Crystal, Space group, System, Theory, Remark, ΔE_sub [eV]
trigonal Zn2CdTe3, "P3m1, #156", "Cu_Zn center (site 1 of 2), 1/8 substitution", DFT-PBE, -, 1.12
Heusler SnAg2Li, -, "Pt_Ag center, 1/16 substitution", DFT-PBE, -, -0.73
stumpflite (PtSb), -, "Ga_Pt center, 1/16 substitution", DFT-PBE, -, 0.84
hexagonal In5Ta6, "P6_3/mmc, #194", "Ag_In center (next to 9 Ta), 1/20 substitution", r²SCAN+rVV10, doubtful: it includes the strain energy of another functional's geometry, 1.29
monoclinic Zn3Cd2Se3Te2, "Cm, #8", "P_Se center (next to 4 Zn), 1/9 substitution", DFT-PBEsol, -, 1.45
monoclinic Sn2GeSi3N8, "Pm, #6", "Al_Si center (site 3 of 3), 1/6 substitution", MACE-MPA-0 (machine-learned potential), -, 0.36
alpha-potassium hydrogen fluoride, -, "rubidium at the potassium position, 1 in 8", MACE-MPA-0 (machine-learned potential), -, 0.12
tetragonal LiGaSe2 (lithium gallium diselenide), "P-4m2, #115", "Cd_Li center, 1/8 substitution", r²SCAN+D4, doubtful: it includes the strain energy of another functional's geometry, 2.42
tetragonal AlGa2As3, "I-4m2, #119", "Mg_Al center, 1/5 substitution", PET-MAD-S 1.6 (machine-learned potential), -, 0.46
Al3V3N8, R3, "Sn substituting for Al, 1 in 6", DFT-PBEsol, -, 3.03
ZrWSe2Te2, P3m1, "Ga substituting for Zr, 1 in 4", DFT-PBE, doubtful: it includes the strain energy of another functional's geometry, 1.86
trigonal Mo4S3Se5, "P3m1, #156", "Sc_Mo center (site 2 of 4), 1/12 substitution", MACE-MPA-0+D3(BJ) (machine-learned potential), -, -0.68
triclinic Sn4S5Se3, "P1, #1", "I_Se center (site 1 of 3), 1/6 substitution", PBE+D3(BJ), -, -0.12
monoclinic Zr3HfS8, "Pm, #6", "Y_Zr center (site 1 of 3), 1/6 substitution", DFT-PBEsol, -, 0.27
cubic disilver oxide, -, "Cl_O center, 1/8 substitution", SCAN, doubtful: it includes the strain energy of another functional's geometry, 1.34
triclinic SnSi3Ge4, "P1, #1", "C_Ge center (site 1 of 4), 1/16 substitution", DFT (LDA), doubtful: it includes the strain energy of another functional's geometry, 1.85
fergusonite yttrium orthoniobate, "C2/c, #15", "Ti_Nb center, 1/4 substitution", DFT-PBEsol, -, 1.79
MgAg2Al, Fm-3m, "Au substituting for Ag, 1 in 16", DFT-PBE, -, -0.70
tetragonal Ti2CN, "P4/mmm, #123", "Zr_Ti center (next to 4 C and 2 N), 1/16 substitution", PET-MAD-S 1.6 (machine-learned potential), -, 0.61
MoReSn2S8, Pmm2, "Sb substituting for Sn (site 2 of 2), 1 in 4", PBE+D3(BJ), -, 0.50
monoclinic Sn2TiS6, "C2/m, #12", "Bi_Sn center, 1/6 substitution", PET-OMAD-S+D3(BJ) (machine-learned potential), -, 1.16
Ba2CaWO6, I4/m, "K substituting for Ba, 1 in 6", DFT-PBE, doubtful: it includes the strain energy of another functional's geometry, 4.25
HfZrCN, R3m, "Pb substituting for Hf, 1 in 7", PET-OMat-S (machine-learned potential), -, 7.28
MoReS2Te2, Imm2, "Cl substituting for S (next to 2 Mo and 1 Re), 1 in 8", vdW-DF2, doubtful: it includes the strain energy of another functional's geometry, 0.57
monoclinic Al6PAs5, "Pm, #6", "Zn_Al center (site 5 of 6), 1/12 substitution", DFT (LDA), -, 1.39
orthorhombic GaAlIn2P2As2, "Fmm2, #42", "Sn_Al center, 1/4 substitution", PET-OMat-S (machine-learned potential), -, 1.19
orthorhombic Ta2F, "Fmmm, #69", "S_F center, 1/12 substitution", DFT-PBEsol, -, 1.75
monoclinic SnGe3SSe3, "Pm, #6", "As_Se center (next to 2 Ge and 1 Sn), 1/12 substitution", r²SCAN+rVV10, doubtful: it includes the strain energy of another functional's geometry, 1.45
rhombohedral W2TaN3, "R32, #155", "Bi_Ta center, +2% biaxial strain in the (0001) plane, 1/4 doping", rev-vdW-DF2, doubtful: it includes the strain energy of another functional's geometry, 6.10
rhombohedral Ge2TeSe, "R3m, #160", "I_Te center (site 2 of 2), 1/8 substitution", DFT-PBEsol, -, 0.39
tetragonal MoTaN, "P4/nmm, #129", "P_N center, 1/8 substitution", LAK, doubtful: it includes the strain energy of another functional's geometry, 3.39
SnSi11, P3m1, "Sb substituting for Si (site 7 of 11), 1 in 44", DFT (r2SCAN), -, 1.00